* pristine RuAl(110), surface Ru atom (bonded to 6 Al and 4 Ru, and to 3 C of the adsorbate; 0.4 Å above the adsorbate-free surface's top heavy atom) beside intact adsorbed (2,4-dimethylpentadienyl)(ethylcyclopentadienyl)ruthenium, coverage 1.00 × 10¹⁴ cm⁻²: PBEsol ΔSCF on r2SCAN+rVV10 geometries (remark: its lab check passed, but had no case like this; partly dissociated, with a bond stretched by over 18%; its calibration, in a metal, may not carry over) Ru 3d5/2 binding energy (referenced to the Fermi level, calibrated to one measured line) 279.40 eV